hybrid DFT (HSE06) run on N_O in amorphous Ga-Zn oxide (Ga:Zn = 2:1), at an O site originally bonded to Ga at 1.94 Å, Zn at 1.97 Å, Zn at 1.98 Å, Ga at 2.13 Å, Fermi level at the conduction band minimum, against ½N2 and ½O2 (remark: a learned potential made the glass; not checked against measurements, and a related check on crystals missed; a single hole may be bound too weakly; one site in one model) finished: defect formation energy E^f[X^q] for q = 0 = 4.85 eV
rev-vdW-DF2 run on NH2NH adsorbed on Mo(110) precovered with 1.1 PhEt per nm², 1.75 nm² cell, PhEt: ethylbenzene (remark: this method missed its lab check on clean surfaces) finished: formation energy relative to NH3(g) and H2(g) = -0.25 eV
RPBE//rev-vdW-DF2 run on CH3CH2CHC(ads) on CoSi(100) with Co/Si termination (remark: the same calculation in rev-vdW-DF2 missed its lab check) finished: formation energy relative to CH4(g) and H2(g) = 4.63 eV
hybrid DFT (HSE06) run on interstitial O2 molecule in 2:1:3 amorphous In-Ga-Zn oxide (ratio In:Ga:Zn), at a site beside a void where it rests at charge 0 as a triplet O2 molecule, with O bonded to no metal, and O bonded to no metal, Fermi level at the conduction band minimum, against O2 gas (remark: a learned potential made the glass; not checked against measurements, and a related check on crystals missed; without dispersion; one site in one model) finished: defect formation energy E^f[X^q] for q = 0 = 0.75 eV, defect formation energy E^f[X^q] for q = -1 = 0.58 eV, defect formation energy E^f[X^q] for q = -2 = 0.01 eV
DFT (r2SCAN) run on N_O defect in a-In-Ga-Zn-O with a cation ratio of In:Ga:Zn = 1:1:4, at an O site originally bonded to Zn at 1.87 Å, Zn at 1.92 Å, Zn at 1.93 Å, In at 2.24 Å, Fermi level at the conduction band minimum, against ½N2 and ½O2 (remark: a learned potential made the glass; not checked against measurements, and a related check on crystals missed; one site in one model; in a larger cell the conduction band may take its electrons) finished: defect formation energy E^f[X^q] for q = -1 = 4.40 eV
optB88-vdW//rev-vdW-DF2 run on Si-terminated C54-TiSi2(111) surface with adsorbed cyclo[CH(SiH2)CHCHCHCH] (remark: the same calculation in rev-vdW-DF2 missed its lab check) finished: formation energy E_f with respect to gaseous SiH4, CH4 and H2 = 5.27 eV
r2SCAN+rVV10//rev-vdW-DF2 run on CH2CH(C)O on Rh(211) (remark: the same calculation in rev-vdW-DF2 missed its lab check; the slab's lower magnetic state isn't used) finished: formation energy E_f with respect to gaseous CH4, H2O and H2 = 3.23 eV
optB88-vdW//rev-vdW-DF2 run on cyclic surface species [C(C(C)(CH2))CHCHCCHCH] on Ru(10-11) (remark: the same calculation in rev-vdW-DF2 missed its lab check) finished: formation energy relative to CH4(g) and H2(g) = 7.72 eV